We ran HSE06@PBE on AlB₂N₃ in Cm, no. 8 and found that its computed Eg is 4.40 eV.